PET-OMat-S (machine-learned potential) run on GeSe, S substituting for Se in a sheet, 1 in 18 finished: substitution energy = -0.04 eV
r2SCAN meta-GGA run on lautite (CuAsS), Ni-for-Cu substitution (NiCu), 1 in every 8 substituted finished: substitution energy = 0.17 eV
DFT (PBEsol) run on rock-salt KCl, Te-for-Cl substitution (TeCl), 1 in every 16 substituted finished: substitution energy = 4.04 eV
DFT-LDA run on ordered Ta0.75Nb0.25C (Pm-3m), vanadium-for-Nb substitution, 1 in every 4 substituted (remark: doubtful: it includes the strain energy of another functional's geometry) finished: substitution energy = 0.53 eV